Simulation summary

Calculations on an H atom (neighbours Ga at 1.64 Å (which has 4 O), In at 2.34 Å (2 O); nearest O at 2.60 and 2.64 Å) at an O vacancy with one H 3.7 Å away (charge -1; as H on metal; the missing O was bonded to 1 In, 1 Ga and 1 Zn; the metals nearest to the vacant site are In at 2.2 Å, In at 2.6 Å, Ga at 3.3 Å, Zn at 3.6 Å and Ga at 3.8 Å) in a-InGaZnO (In:Ga:Zn = 2:1:1) with HSE06 on r²SCAN geometries (remark: such values missed their lab check, which had only other elements; a learned potential made the glass; it may ionize in a larger cell; metals trap two of the electrons, and in HSE06 such forms are almost never as stable as charge +1; includes a lasting rearrangement of the glass) yield an electric quadrupole coupling constant C_Q of the ²H nucleus of 0.061 MHz and an EFG tensor asymmetry of 0.13.

Calculations on an O atom (bonded to 3 Ga; 3.37 Å from the defect) at interstitial H (charge +1; as a hydroxyl; nearest metals Ga at 2.3 Å, Ga at 2.5 Å, Ga at 2.5 Å, Ga at 2.7 Å and Ga at 3.2 Å) in amorphous indium gallium oxide with an atomic In:Ga ratio of 1:5 with r2SCAN meta-GGA (remark: not checked against measurements; a learned potential made the glass; without the cell's charged background, about 0.2 eV higher per unit of positive charge; with the core hole its sign may differ) yield an initial-state contribution to the O 1s binding energy shift from the average over O atoms in the defect-free film of -0.02 eV and a change in the atom's initial-state O 1s binding energy on introducing the defect of 0.11 eV.